First-principles data

InGaZnO₄ in a low-density amorphous state at 5.53 g/cm³, O atom (neighbours Ga at 1.80 Å (which has 4 O), Zn at 1.87 Å (4 O), Zn at 1.97 Å (4 O)), melt-quench model no. 1, without defects, 1 eV smearing, energy calibration from the experimental ZnO peak position / r2SCAN with half a core hole (remark: such values missed their lab check; a learned potential made the glass) / O K-edge XANES onset energy at σ = 0.25 Mb 532.16 eV / E_centroid (O K-edge XAS, 528–548 eV) 539.30 eV / O K-edge XAS peak position (1st of 3 peaks) 535.7 eV / position of the 2nd of 3 oxygen K-edge absorption peaks 538.0 eV / O K-edge XANES peak position (peak 3 of 3) 541.8 eV